First-principles data

| compound | symmetry | expt. | functional | result |
|---|---|---|---|---|
| VHfO4 | Pmc21 | - | LDA | density ρ 4.846 g/cm³; mean NN distance 1.855 Å; lattice parameter a 3.810 Å; b-axis length 9.053 Å; c-axis length 5.829 Å; average V-site bond length (5 nearest neighbors) 1.856 Å |
| Sn2In4Au3 | P-3m1 | - | PBEsol | heat of formation -0.2 eV atom⁻¹ |
| SnMgNi2 | Fm-3m | a = 6.05 Å | PBEsol | density ρ 7.656 g/cm³; mean NN distance 2.637 Å; lattice parameter a 6.090 Å; average Mg-site bond length (8 nearest neighbors) 2.637 Å |
| Cr2TiK6F18 | P321 | - | r2SCAN | max. atomic spin moment ms 1.960 μB |